- Zn6Ti3Si2Ge in C2/m, monoclinic: optB86b-vdW (remark: doubtful: it includes the strain energy of another functional's geometry) mixing energy relative to TiZn2Si and TiZn2Ge in the P4/mmm structure 2.106 meV/atom